Simulation summary

NiCp2 adsorbed on bare Ru(0001), coverage 0.99 per nm², intact; rev-vdW-DF2 (remark: partly dissociated, with a bond stretched by over 18%); shortest bond from adsorbate Ni to surface Ru 2.36 Å